Computed values

aluminum orthovanadate (AlVO4) (space group Pnc2), neutral O vacancy defect (next to 1 Al and 1 V), simulation box of 24 atoms by r2SCAN (remark: doubtful) -> calculated max. energy gap near E_F 1.165 eV
cadmium ferrite (CdFe2O4) (space group I4_1/amd), neutral interstitial O, simulation box of 28 atoms by MS-B86bl -> calculated max. energy gap near E_F 0.734 eV, calculated energy gap between occupied and unoccupied states 0.734 eV [measured: undoped CdFe2O4 (Fd-3m): band gap = 2.3 eV]
silver thioarsenate (Ag3AsS4) (space group Pmn2_1), Se at the Ag position (site 2 of 2), sublattice concentration 1/12 by HSE06 -> calculated max. energy gap near E_F 1.249 eV, calculated energy gap between occupied and unoccupied states 1.249 eV, total spin magnetic moment of the cell 1 μB, largest single-site spin moment (m_max) 0.329 μB
KCrC4H4O10 (space group C2/m) by HSE06 -> calculated max. energy gap near E_F 4.912 eV, calculated energy gap between occupied and unoccupied states 4.912 eV, largest single-site spin moment (m_max) 2.873 μB